Computed values

Formula  Space group  Case  Theory  Remark  Result
Al8Mo3  C2/m  missing Al atom complexed with an interstitial N atom, V_Al on Wyckoff 4i with nearest neighbor Mo at 2.55 Å, β = 101°  PBEsol + defect scattering theory  not checked against measurements; only the initial slope, as a whole at.% may add far less  Δρ_0,avg/c in the dilute limit 168 μΩ cm per at.%
CoSi2  Fm-3m  Zr on Si's site near Si on Co's site  RPBE + defect scattering theory  not checked against measurements  residual resistivity increase per at.% of defects, dilute limit 18.5 μΩ cm per at.%
TiSi2  Cmcm  interstitial O atom  RPBE + defect scattering theory  not checked against measurements  Δρ_0,avg/c in the dilute limit 33.4 μΩ cm per at.%
Al2La  Fd-3m  interstitial O next to a vacancy of La  RPBE + defect scattering theory  not checked against measurements  residual resistivity increase per at.% of defects, dilute limit 45.5 μΩ cm per at.%